HfFePd6 (space group P4/mmm, #123) | r2SCAN | density of states within about 0.4 eV of the Fermi level 0.499 states/eV per atom | spin polarisation near the Fermi level -20.10 % | largest spin moment on one atom 3.687 μB
BaCo2F6 (space group P-31m, #162), (11-20) surface plane, 5.3 Å film | HSE06 | calculated band gap 4.82 eV
MnCo4Ni4, (100) film, about 11 Å thick (on the ordered crystal's own axes), with Fe for the outermost Ni | vdW-DF2 | density of states within about 0.2 eV of the Fermi level 1.475 states/eV per atom | spin polarisation near the Fermi level -33.68 % | largest spin moment on one atom 2.745 μB
Sr2ZnTe2F2 (space group P-4m2, #115), In_Zn defect, 1 in 4 | r2SCAN | lattice constant a 4.264 Å | lattice constant c 9.562 Å | mean distance from the doped site to its 4 nearest neighbours 2.921 Å | change in volume per atom 3.452 %
TiNb3C3 (space group R3m) | HSE06 | density of states within about 0.4 eV of the Fermi level 0.403 states/eV per atom
Na2AgTlF6 (space group R3, #146), Pb_Tl defect, 1 in 4 | mBEEF (remark: doubtful: it includes the strain energy of another functional's geometry) | substitution energy -0.74 eV
zinc-blende SiGe (space group F-43m) | HSE06 | calculated widest gap near the Fermi level 1.253 eV | calculated gap between filled and empty levels 1.253 eV [experiment: Si0.5Ge0.5 (alloy, amorphous): optical gap = 1.45 eV (film, hydrogenated a-Si,Ge:H, about 50 at.% Ge, glow discharge, Tauc plot)]
Rb2Cu2ZrS4 (space group P-1, #2), Sr_Rb defect, 1 in 6 | HSE06 (remark: doubtful: it includes the strain energy of another functional's geometry) | substitution energy -0.58 eV
Ag4Au5Cu (space group P2/m, #10) | PET-OMat-S (machine-learned potential) | bulk modulus 112 GPa
Fe2CoSn3 (space group Cmmm, #65), Pt_Co defect, 1 in 6 | r2SCAN | density of states within about 0.4 eV of the Fermi level 0.603 states/eV per atom | spin polarisation near the Fermi level -29.58 % | net spin moment of the cell 38.84 μB | largest spin moment on one atom 2.733 μB
La4Zn4Al3In (space group Pm, #6) | WC (remark: doubtful: it includes the strain energy of another functional's geometry) | energy of mixing from LaZnAl and LaZnIn in the C2/m structure 3.647 meV/atom
Co2NiAgAl4 (space group C2/m, #12), Fe_Co defect, 1 in 8 | PBEsol | substitution energy 0.32 eV
LaZnHfAs3 (space group P21/m, #11), Zn_i^0 defect, 24-atom cell, from the pure elements | PET-OMAD-S (machine-learned potential) | formation energy 0.40 eV
HfZr2STe5 (space group Cm, #8), two-dimensional crystal, 1 layer | TM | calculated band gap 0.00 eV
Y2Pd2In (space group P4/mbm), (100) surface, 11.5 Å film | PBEsol | surface energy 1.46 J/m2
SrNi2Sb2 (space group P4/nmm), (100) surface, 6.7 Å film | PBEsol | density of states within about 0.2 eV of the Fermi level 0.779 states/eV per atom